Simulation summary

Fe1 Mn13 O22 Si2 (space group P3̄m1, No. 164) by r2SCAN+U → field gradient Vzz (Fe) 3.37 ×10²¹ V/m², field gradient's asymmetry (Fe) 0.00, field gradient Vzz (Si) -0.69 ×10²¹ V/m², field gradient's asymmetry (Si) 0.00
Gd6OsO12 (space group R-3) by r²SCAN → field gradient Vzz (Gd) -26.5 ×10²¹ V/m², field gradient's asymmetry (Gd) 0.52, quadrupole coupling size (Gd) 815 MHz, highest NQR line (Gd) 425 MHz
Ga12 Y3 Zn1 (space group P4/mmm, No. 123) by r²SCAN → field gradient Vzz (Zn) 0.64 ×10²¹ V/m², field gradient's asymmetry (Zn) 0.00, quadrupole coupling size (Zn) 1.89 MHz, highest NQR line (Zn) 0.568 MHz
Cs3 Cu3 S8 Ta2 (space group C2, No. 5) by r2SCAN+rVV10 → field gradient Vzz (Ta) -10.7 ×10²¹ V/m², field gradient's asymmetry (Ta) 0.94, quadrupole coupling size (Ta) 821 MHz, highest NQR line (Ta) 159 MHz